Within PBEsol, Sc substituting for Sr in BaSrTiNbO6 (F-43m) (1 in 4) (remark: doubtful: the result may have an error that comes from the set-up or the analysis) is found to have a mean distance from the doped site to its 12 nearest neighbours of 2.767 Å. Ca<sub>Ba</sub> (site 2 of 2) in trigonal Fe<sub>2</sub>ZrBa<sub>3</sub>O<sub>9</sub> (P-3m1, #164) (1 in 9) was studied in r2SCAN, where its mean distance from the doped site to its 12 nearest neighbours equals 2.808 Å. Within r2SCAN, Pb<sub>Tl</sub> in cubic ReTl<sub>2</sub>Cl<sub>6</sub> (Fm-3m, #225) (1 in 8) (remark: not the ground state; doubtful: the cell's symmetry or starting geometry may have kept it from a lower structure) is found to have a mean distance from the doped site to its 12 nearest neighbours of 3.350 Å and a change in volume per atom of -2.370 %. Within r2SCAN, Y<sub>Sr</sub> (site 3 of 3) in cubic Ti<sub>8</sub>Sr<sub>7</sub>BaO<sub>24</sub> (Pm-3m, #221) (1 in 7) (remark: doubtful: a reported test of magnetic order or of stability may not show what is said of it) is found to have a mean distance from the doped site to its 12 nearest neighbours of 2.679 Å. Within r2SCAN, In substituting for Mg (site 2 of 3) in BaMg6Ag2 (P4/mmm) (4.17% In) is found to have a mean distance from the doped site to its 12 nearest neighbours of 3.174 Å and a change in volume per atom of -0.021 %. Within r2SCAN, Lu substituting for K in rhombohedral KNbO3 (R3m) (1 in 7) (remark: doubtful: the result may have an error that comes from the set-up or the analysis) is found to have a mean distance from the doped site to its 12 nearest neighbours of 2.751 Å. Co<sub>Ti</sub> (12-fold site) in tetragonal Ti<sub>5</sub>Te<sub>4</sub> (I4/m, #87) (10% Co) was studied in PBEsol (remark: doubtful: the cells may differ in a second way, such as a distortion that only some of them made, so their differences needn't come from the stated change), where its mean distance from the doped site to its 12 nearest neighbours equals 2.858 Å. Within r2SCAN, Fe<sub>Co</sub> (next to 6 Co, 2 Pd and 4 Pt) in tetragonal PdPt<sub>2</sub>Co<sub>5</sub> (I4/mmm, #139) (1 in 20) is found to have a mean distance from the doped site to its 12 nearest neighbours of 2.637 Å. Re<sub>In</sub> in tetragonal BiIn (P4/nmm, #129) (6.25% Re) was studied in PBEsol, where its mean distance from the doped site to its 12 nearest neighbours equals 3.371 Å and its change in volume per atom equals -2.565 %. Within r2SCAN, Ca substituting for Sr (site 1 of 2) in LiSr3Ru2O9 (P-3) (1 in 9) (remark: doubtful: the cell's symmetry or starting geometry may have kept it from a lower structure) is found to have a mean distance from the doped site to its 12 nearest neighbours of 2.721 Å. Within PBEsol, Ca substituting for K (12-fold site) in K4Ru2OCl10 (I4/mmm) (25% Ca) (remark: doubtful: the result may have an error that comes from the set-up or the analysis) is found to have a mean distance from the doped site to its 12 nearest neighbours of 3.344 Å. Within r2SCAN, Cu<sub>Ag</sub> (site 3 of 4) in tetragonal Al<sub>2</sub>ZnAg<sub>9</sub> (P4/mmm, #123) (1 in 18) is found to have a mean distance from the doped site to its 12 nearest neighbours of 2.808 Å and a change in volume per atom of -1.496 %. Lu<sub>Ba</sub> in cubic SnBaO<sub>3</sub> (1 in 8) was studied in r2SCAN (remark: doubtful: the result may have an error that comes from the set-up or the analysis), where its mean distance from the doped site to its 12 nearest neighbours equals 2.813 Å. Within r2SCAN, Al<sub>Ag</sub> in alpha′-InAg<sub>3</sub> (Pm-3m, #221) (1 in 24) is found to have a mean distance from the doped site to its 12 nearest neighbours of 2.940 Å and a change in volume per atom of -0.126 %. Within r2SCAN, Pt substituting for Cu in L10 AuCu (P4/mmm) (1 in 16) is found to have a mean distance from the doped site to its 12 nearest neighbours of 2.781 Å and a change in volume per atom of 1.060 %. Ti<sub>Pt</sub> in cubic AlPt<sub>3</sub> (16.7% Ti) was studied in r2SCAN, where its mean distance from the doped site to its 12 nearest neighbours equals 2.767 Å and its change in volume per atom equals 1.446 %. Within r2SCAN, Lu<sub>Ba</sub> in orthorhombic TiBaO<sub>3</sub> (12.5% Lu) (remark: doubtful: the result may have an error that comes from the set-up or the analysis) is found to have a mean distance from the doped site to its 12 nearest neighbours of 2.753 Å. Li<sub>Au</sub> (next to 10 Au and 2 Sn) in ζ′-SnAu<sub>5</sub> (1 in 20) was studied in r2SCAN, where its mean distance from the doped site to its 12 nearest neighbours equals 2.912 Å and its change in volume per atom equals -0.794 %. Ru<sub>Ir</sub> in tetragonal IrV (1 in 16) was studied in r2SCAN (remark: doubtful: the cells may differ in a second way, such as a distortion that only some of them made, so their differences needn't come from the stated change), where its mean distance from the doped site to its 12 nearest neighbours equals 2.700 Å. Within r2SCAN, Au<sub>Ni</sub> in L12 Ni<sub>3</sub>Ge (16.7% Au) is found to have a mean distance from the doped site to its 12 nearest neighbours of 2.580 Å and a change in volume per atom of 9.986 %. Na<sub>Ba</sub> (12-fold site) in monoclinic Nb<sub>2</sub>Ba<sub>2</sub>O<sub>7</sub> (P2<sub>1</sub>, #4) (1 in 8) was studied in r2SCAN (remark: doubtful: the result may have an error that comes from the set-up or the analysis), where its mean distance from the doped site to its 12 nearest neighbours equals 2.920 Å. Within PBEsol, Zn substituting for Tl in PdTl2Br2Cl4 (I4/mmm) (1 in 8) is found to have a mean distance from the doped site to its 12 nearest neighbours of 3.283 Å and a change in volume per atom of -0.254 %. Zn<sub>Ga</sub> in tetragonal Ga<sub>2</sub>In<sub>9</sub>Mg (P4/mmm, #123) (1 in 4) was studied in r2SCAN, where its mean distance from the doped site to its 12 nearest neighbours equals 3.221 Å and its change in volume per atom equals -0.385 %.